formula, symmetry, case, theory, remark, result
niggliite (PtSn), -, "(101̄0) slab, slab: large", RPBE, -, *CO adsorption energy ΔE from RPBE -0.37 eV
TiW₈, "I4/mmm, No. 139", -, RPBE, -, *CO adsorption energy ΔE from RPBE -2.257 eV
cubic Laves phase ZrMo₂, -, "(210) slab, slab: large", RPBE, -, *CO adsorption energy ΔE from RPBE -2.47 eV
Zr₆N, "P3̄1m, No. 162", -, RPBE, −3.20 eV and −3.32 eV on other faces, *CO adsorption energy ΔE from RPBE -2.612 eV
Ti₃RhN, "Cmcm, No. 63", (130) slab, RPBE, -, *CO adsorption energy ΔE from RPBE -1.827 eV
CaPd₂Au₃, "P6/mmm, No. 191", (112̄0) slab, RPBE, -, *CO adsorption energy ΔE from RPBE -0.79 eV
ε-TaN, "P6̄2m, No. 189", (101̄1) slab, RPBE, -, *CO adsorption energy ΔE from RPBE -1.447 eV
Zr2Fe3Ir, R-3m, (02-21) surface, RPBE, -, *CO adsorption energy ΔE from RPBE -2.203 eV
TiW3, Fm-3m, "(110) surface, slab: large", RPBE, -, *CO adsorption energy ΔE from RPBE -2.20 eV
InSnSb, "P3m1, No. 156", (011̄1) slab, RPBE, relaxed again to a volume 12% larger than its try's, *CO adsorption energy ΔE from RPBE -0.02 eV; *COOH adsorption energy ΔE from RPBE 0.07 eV; CO adsorption energy minus COOH adsorption energy using the RPBE functional -0.09 eV
Ga5Ge, Cmmm, (100) surface, RPBE, relaxed again to a volume 9% larger than its try's, *CO adsorption energy ΔE from RPBE 0.00 eV
Tb2Ir3Ga, R-3m, "(01-12) surface, slab: large", RPBE, -, *CO adsorption energy ΔE from RPBE -2.46 eV
Ni₂NbIn, "Fm3̄m, No. 225", (110) slab, RPBE, -, *CO adsorption energy ΔE from RPBE -1.67 eV
SrCoGe₃, "I4mm, No. 107", (100) slab, RPBE, -, *CO adsorption energy ΔE from RPBE -1.72 eV
Ti3V3Ge5, C2/m, (100) surface, RPBE, -, *CO adsorption energy ΔE from RPBE -2.22 eV
Tm₂PdAs, "P2₁/m, No. 11", (100) slab, RPBE, -, *CO adsorption energy ΔE from RPBE -0.89 eV
Ti₂AlGe₃, "Amm2, No. 38", (001) slab, RPBE, -, *CO adsorption energy ΔE from RPBE -1.01 eV; C adsorption energy (RPBE) 2.25 eV; DFT-RPBE adsorption energy of atomic carbon minus that of CO 3.26 eV
UCrC2, Pnma, (111) surface, RPBE, -, *CO adsorption energy ΔE from RPBE -1.69 eV
Ta3C2, Immm, "(103) surface, slab: large", RPBE, -, *CO adsorption energy ΔE from RPBE -2.616 eV
YIrGa₃, "Pm3̄m, No. 221", (110) slab, RPBE, -, *CO adsorption energy ΔE from RPBE -1.502 eV
fluorite-type PtGa2, Fm-3m, (110) surface, RPBE, -, *CO adsorption energy ΔE from RPBE -0.67 eV
MoPt₂Si₃, "Pmc2₁, No. 26", "(010) slab, slab: large", RPBE, -, *CO adsorption energy ΔE from RPBE -0.985 eV
Chevrel-phase Mo₃Te₄, -, (101̄1) slab, RPBE, relaxed again to a volume 8% larger than its try's, *CO adsorption energy ΔE from RPBE -1.33 eV; *COOH adsorption energy ΔE from RPBE -0.01 eV; CO adsorption energy minus COOH adsorption energy using the RPBE functional -1.32 eV
Zn₂InBi₅, "Cm, No. 8", (201̄) slab, RPBE, relaxed again to a volume 9% larger than its try's, *CO adsorption energy ΔE from RPBE -0.02 eV; *COOH adsorption energy ΔE from RPBE 0.01 eV; CO adsorption energy minus COOH adsorption energy using the RPBE functional -0.03 eV
BiNiSe, "P2₁3, No. 198", (100) slab, RPBE, -, *CO adsorption energy ΔE from RPBE -0.76 eV; *COOH adsorption energy ΔE from RPBE -0.03 eV; CO adsorption energy minus COOH adsorption energy using the RPBE functional -0.72 eV
Th2Ir6B, Fm-3m, (111) surface, RPBE, -, *CO adsorption energy ΔE from RPBE -1.845 eV
Ta₅W₅Mo₂, "P4/mmm, No. 123", slab: large, RPBE, -, *CO adsorption energy ΔE from RPBE -1.839 eV
Rh, "Fm3̄m, No. 225", "(210) slab, slab: large", RPBE, -, *CO adsorption energy ΔE from RPBE -1.755 eV
InSn₄Bi, "C2/m, No. 12", (111) slab, RPBE, -, *CO adsorption energy ΔE from RPBE 0.02 eV
MgPd₆Sb, "P4/mmm, No. 123", (201) slab, RPBE, -, *CO adsorption energy ΔE from RPBE -1.69 eV
Ti₄ON, "Cmmm, No. 65", (110) slab, RPBE, -, *CO adsorption energy ΔE from RPBE -2.04 eV
NbW₄, "C2/m, No. 12", -, RPBE, −1.70 eV and −1.91 eV on other faces, *CO adsorption energy ΔE from RPBE -1.92 eV